{"compound": "amorphous Si3N4 with 4.3 NH2 and 4.3 NH per nm²", "system": "tetrakis(dimethylamido)hafnium adsorbed on a full inhibitor layer of 1,2-ethanedithiol (bound by ethanedithiol + NH2* → C2H5S2* + NH3; 3.4 per nm²), 1.16 nm² cell", "method": "r2SCAN+rVV10", "remark": "one patch of a glass that a learned potential made; the reference layer relaxed to a lower form; the slab has a lower form", "d_min(Hf_molecule–S_inhibitor) [angstrom]": 3.00, "h(Hf) of the precursor above the uppermost heavy atom of the unperturbed layer [angstrom]": 2.6, "Bader charge of the adsorbate [e]": -0.03}
{"compound": "unpassivated a-Al2O3 slab without adsorbates", "system": "reaction Ru(tmm)(CO)3 → Ru(tmm)(CO)2* + CO (Ru(tmm)(CO)3 = tricarbonyl(trimethylenemethane)ruthenium) at a full inhibitor layer of (dimethylamino)trimethylsilane (bound by SiMe3(NMe2) → SiC4H12N* + CH3*; 0.9 per nm²), 1.11 nm² cell", "method": "r2SCAN+rVV10", "remark": "not checked against measurements; an unconfirmed saddle; one patch of a glass that a learned potential made", "transition-state energy relative to the separated reactants [eV]": 0.75, "barrier height measured from the adsorbed state [eV]": 1.64, "transition-state destabilization by the inhibitor (positive if raised), inhibited minus uninhibited surface at their respective best sites [eV]": 0.73}
{"compound": "H-terminated Si(100)-(2×1), one H per surface dimer atom", "system": "reaction Mo(NtBu)2(NMe2)2 → MoC12H30N4(H)* (in which the surface's Si-H bond parts, with what it took from the surface in brackets; Mo(NtBu)2(NMe2)2 = bis(tert-butylimido)bis(dimethylamido)molybdenum), 2.36 nm² cell, gas at 10 Pa", "method": "transition-state theory on r2SCAN+rVV10", "remark": "this method missed its lab check on sticking probabilities; from a constrained structure, not a true saddle; with estimated vibrations", "log10 of the pre-exponential factor for the reaction from the adsorbed state in s⁻¹ at 250 °C": 13.3, "log10 k_fwd (k_fwd in s⁻¹, adsorbed reactant) at 250 °C": 9.6}
{"compound": "HfO2(-111) (monoclinic, hydroxylated, terminal OH 2.3/nm², bridging OH 2.3/nm²)", "system": "bis(ethylcyclopentadienyl)ruthenium adsorbed on a full inhibitor layer of (dimethylamino)trimethylsilane (bound by SiMe3(NMe2) + H* → SiC3H9* + C2H7N; 3.1 per nm²), less one molecule per cell,, 1.31 nm² cell", "method": "ωB97M-V//r2SCAN+rVV10", "remark": "not checked against measurements; the reference layer relaxed to a lower form", "non-dissociative adsorption energy (negative if bound) [eV]": -0.91}
{"compound": "bare cubic TaN(100), distorted", "system": "MoOCl4 adsorbed, 1.54 nm² cell", "method": "r2SCAN+rVV10", "remark": "not checked against measurements; a bond of the adsorbed molecule is much longer than in the gas; a structure isn't fully relaxed; the ideal slab's distortion is peculiar to this cell", "non-dissociative adsorption energy (negative if bound) [eV]": -7.72}
{"compound": "bare W(110)", "system": "reaction [C4H9S]* + W(CO)6 → [C4H9S]W(CO)5* + CO at a full inhibitor layer of butanethiol (bound by BuSH → C4H9S* + ½ H2; 6.1 per nm²), 1.48 nm² cell", "method": "r2SCAN+rVV10", "remark": "not checked against measurements; other bonds change too", "overall energy change of reaction from isolated reactants to isolated products [eV]": 1.29}
{"compound": "amorphous SiO2 with 4.1 OH per nm²", "system": "reaction O-H* + AlHMe2 → O-AlHMe* + CH4 (AlHMe2 = hydridodimethylaluminium) at a full inhibitor layer of (dimethylamino)trimethylsilane (bound by SiMe3(NMe2) + H* → SiC3H9* + C2H7N; 2.8 per nm²), 1.45 nm² cell, gas at 10 Pa", "method": "transition-state theory on HSE06-D3(BJ)//r2SCAN+rVV10", "remark": "not checked against measurements; one patch of a glass that a learned potential made; the slab has a lower form; with estimated vibrations", "log10(net TOF / s⁻¹) at 150 °C, without competing reactions": -4.6, "log10(net TOF / s⁻¹) at 250 °C, without competing reactions": -4.1, "log10(net TOF / s⁻¹) at 350 °C, without competing reactions": -3.8}
{"compound": "bare Ru(0001) surface", "system": "bis(cyclopentadienyl)dimethylhafnium adsorbed on a full inhibitor layer of butanal (bound by butanal → C4H7O* + ½ H2; 3.8 per nm²), 1.57 nm² cell", "method": "r2SCAN+rVV10", "remark": "not checked against measurements", "non-dissociative adsorption energy (negative if bound) [eV]": -0.72}
{"compound": "amorphous Si2N2O functionalized with NH2 at 1.7/nm², OH at 3.4/nm² and NH at 3.4/nm²", "system": "reaction N-H* + Mo(PhEt)2 → N-Mo(PhEt)(PhEt·H)* (Mo(PhEt)2 = bis(ethylbenzene)molybdenum), 1.18 nm² cell", "method": "ωB97M-V//r2SCAN+rVV10", "remark": "not checked against measurements; its edge-sharing tetrahedra may be unusually reactive; one patch of a glass that a learned potential made; the slab has a lower form", "ΔE_r for forming the adsorbed products from the non-interacting reactants [eV]": 1.03}
{"compound": "bare Cu(111)", "system": "reaction Ta(NMe2)5 → C10H29N5Ta* + H* (by C-H scission; Ta(NMe2)5 = pentakis(dimethylamido)tantalum) at a full inhibitor layer of aniline (bound by aniline → C6H6N* + ½ H2; 5.4 per nm²), less one molecule per cell,, 1.48 nm² cell, gas at 10 Pa", "method": "transition-state theory on r2SCAN+rVV10", "remark": "not checked against measurements; from a constrained structure, not a true saddle; with estimated vibrations", "log10 of the pre-exponential factor for the reaction from the adsorbed state in s⁻¹ at 250 °C": 14.1, "log10 k_fwd (k_fwd in s⁻¹, adsorbed reactant) at 250 °C": -19.5}
{"compound": "bare CoSi2(111), ending in a Si-Co-Si trilayer", "system": "reaction HfCl4 → HfCl3* + Cl* at a full inhibitor layer of butanethiol (bound by BuSH → C4H9S* + H*; 3.6 per nm²), 1.10 nm² cell", "method": "optB88-vdW//r2SCAN+rVV10", "remark": "not checked against measurements; an unconfirmed saddle", "transition-state energy relative to the separated reactants [eV]": -0.07, "barrier height measured from the adsorbed state [eV]": 0.48, "transition-state destabilization by the inhibitor (positive if raised), inhibited minus uninhibited surface at their respective best sites [eV]": 0.75}
{"compound": "amorphous TiO2 with 4.1 OH per nm², carrying the product of Ru(acac)2(CO)2 → Ru(acac)2(CO)* + CO", "system": "H2 adsorbed, 1.46 nm² cell, gas at 10 Pa", "method": "transition-state theory on rev-vdW-DF2//r2SCAN+rVV10", "remark": "not checked against measurements; one patch of a glass that a learned potential made", "log10 θ_mol,eq (fractional, non-reactive) at 250 °C": -8.2}
{"compound": "model native oxide of W: a-WO3, 4.1 OH nm⁻²", "system": "HfCl4 adsorbed on a full inhibitor layer of butylphosphonic acid (bound by BuPO3H2 + OH* → PC4H10O3* + H2O; 1.4 per nm²), less one molecule per cell,, 1.46 nm² cell, gas at 10 Pa", "method": "transition-state theory on rev-vdW-DF2//r2SCAN+rVV10", "remark": "not checked against measurements; one patch of a glass that a learned potential made; with estimated vibrations", "log10 θ_mol,eq (fractional, non-reactive) at 250 °C": -4.4}
{"compound": "clean TiN(100)", "system": "bis(acetylacetonato)dicarbonylruthenium adsorbed on a full inhibitor layer of aniline (bound by aniline → C6H6N* + ½ H2; 4.5 per nm²), 1.78 nm² cell", "method": "r2SCAN+rVV10", "d_min(O_molecule–H_inhibitor) [angstrom]": 2.49, "h(Ru) of the precursor above the uppermost heavy atom of the unperturbed layer [angstrom]": 4.2, "Bader charge of the adsorbate [e]": -0.02}
{"compound": "bare Mo(110) surface", "system": "reaction InCp → In* + C5H5* (InCp = (cyclopentadienyl)indium) at a full inhibitor layer of (dimethylamino)trimethylsilane (bound by SiMe3(NMe2) → SiC5H14N* + ½ H2; 2.0 per nm²), 1.54 nm² cell", "method": "rev-vdW-DF2//r2SCAN+rVV10", "remark": "not checked against measurements; a higher saddle may lie on the way; from a constrained structure, not a true saddle; the inhibitors move aside, over an unknown barrier; the top may be a constrained point on the way into the layer", "transition-state energy relative to the separated reactants [eV]": 0.23, "transition-state destabilization by the inhibitor (positive if raised), inhibited minus uninhibited surface at their respective best sites [eV]": 2.53}
{"compound": "Si0.5Ge0.5(100)-(2×1), with one Cl on each dimer atom", "system": "GeCl4 adsorbed, 1.22 nm² cell", "method": "r2SCAN+rVV10", "remark": "one random arrangement of the alloy", "adsorption-induced change in cell dipole moment, positive with the positive end outward [e Å]": -0.03, "ΔE_ZPE of adsorption [eV]": 0.01, "entropy change on adsorption (harmonic approximation, 250 °C, 1 bar) [J/(mol K)]": -149}
{"compound": "Co native oxide surface model: wurtzite CoO(0001), 5.7 OH/nm², all bridging", "system": "reaction [C4H9O3P]* + MoCl5 → Cl* + [C4H9O3P]MoCl4* at a full inhibitor layer of butylphosphonic acid (bound by BuPO3H2 → PC4H10O3* + H*; 2.8 per nm²), less one molecule per cell,, 1.40 nm² cell, gas at 10 Pa", "method": "transition-state theory on r2SCAN+rVV10", "remark": "not checked against measurements; a lower path may exist; from a constrained structure, not a true saddle; its electronic state is in doubt; the reference layer relaxed to a lower form; the top may be a constrained point on the way into the layer; with estimated vibrations", "log10 of the pre-exponential factor for the reaction from the adsorbed state in s⁻¹ at 400 °C": 13.5, "log10 k_fwd (k_fwd in s⁻¹, adsorbed reactant) at 400 °C": 2.7}
{"compound": "Mo native oxide, modeled as a-MoO3 with 4.1 OH/nm²", "system": "reaction [C2H5O]* + Ru(tmm)(CO)3 → [C2H5O]Ru(tmm)(CO)2* + CO (Ru(tmm)(CO)3 = tricarbonyl(trimethylenemethane)ruthenium) at a full inhibitor layer of ethanol (bound by EtOH + OH* → C2H5O* + H2O; 3.4 per nm²), less one molecule per cell,, 1.46 nm² cell", "method": "HSE06-D3(BJ)//r2SCAN+rVV10", "remark": "not checked against measurements; from a constrained structure, not a true saddle; one patch of a glass that a learned potential made", "transition-state energy relative to the separated reactants [eV]": 1.43, "barrier height measured from the adsorbed state [eV]": 2.22}
{"compound": "H-terminated Ge(100)-(2×1), one H per surface dimer atom", "system": "reaction B2H6 → B2H5* + H* (with further changes of bonds), 1.28 nm² cell, gas at 10 Pa", "method": "transition-state theory on rev-vdW-DF2//r2SCAN+rVV10", "remark": "this method missed its lab check on sticking probabilities; a lower path may exist; other bonds change too; the product can fall back, so it assumes a further step that takes 1 s; with estimated vibrations", "log10(net TOF / s⁻¹) at 150 °C, without competing reactions": -28.5, "log10(net TOF / s⁻¹) at 250 °C, without competing reactions": -25.2, "log10(net TOF / s⁻¹) at 350 °C, without competing reactions": -23.0, "log10(net TOF / s⁻¹) at 450 °C, without competing reactions": -21.4}
{"compound": "hydroxyl-covered hexagonal La2O3(0001) (OH coverage 10.0 nm⁻²)", "system": "reaction [C6H6N]* + Ru(EtCp)2 → EtCp* + [C6H6N]Ru(EtCp) (Ru(EtCp)2 = bis(ethylcyclopentadienyl)ruthenium) at a full inhibitor layer of aniline (bound by aniline + OH* → C6H6N* + H2O; 3.3 per nm²), less one molecule per cell,, 1.20 nm² cell, gas at 10 Pa", "method": "transition-state theory on optB88-vdW//r2SCAN+rVV10", "remark": "not checked against measurements; from a constrained structure, not a true saddle; the constraint may raise the top; the slab has a lower form; the surface has many forms, and lower ones may exist; the true top may be higher; with estimated vibrations", "log10(net TOF / s⁻¹) at 150 °C, without competing reactions": -37.7, "log10(net TOF / s⁻¹) at 250 °C, without competing reactions": -30.8, "log10(net TOF / s⁻¹) at 350 °C, without competing reactions": -26.1}
{"compound": "bare Ir(111) surface", "system": "(cyclopentadienyl)tris(dimethylamido)hafnium adsorbed, 1.02 nm² cell", "method": "r2SCAN+rVV10", "remark": "crowded by its periodic images; the adsorbed molecule has a nearly broken bond", "adsorption-induced change in cell dipole moment, positive with the positive end outward [e Å]": 1.14, "ΔWF upon adsorption [eV]": -2.04, "ΔE_ZPE of adsorption [eV]": 0.04, "entropy change on adsorption (harmonic approximation, 250 °C, 1 bar) [J/(mol K)]": -282}
{"compound": "hydroxylated rutile SnO2(110) surface, terminal OH density 4.7 nm⁻² and bridging OH density 4.7 nm⁻²", "system": "reaction O-H* + HfCp(NMe2)3 → O-Hf(NMe2)3* + CpH (with further changes of bonds; HfCp(NMe2)3 = (cyclopentadienyl)tris(dimethylamido)hafnium), 1.29 nm² cell", "method": "r2SCAN+rVV10", "remark": "sensitive to the slab's thickness", "atoms-in-molecules (AIM) charge of the reacting H atom at the transition state [e]": 0.38, "atoms-in-molecules (AIM) charge of the reacting Hf atom at the transition state [e]": 2.44}
{"compound": "Cu2O(100) with 5.6 bridging OH per nm² (a model of copper's native oxide), carrying the product of O-H* + Ru(EtCp)(NC4H4) → O-Ru(EtCp)* + pyrrole", "system": "reaction Ru(EtCp)* + H2 → RuH(EtCp)* + H* (with that H on an atom that held the fragment), 1.43 nm² cell", "method": "rev-vdW-DF2//r2SCAN+rVV10", "remark": "not checked against measurements; a lower path may exist; the precursor's own reaction is doubtful", "barrier height measured from the adsorbed state [eV]": 1.02, "transition-state energy relative to the separated reactants [eV]": 0.92}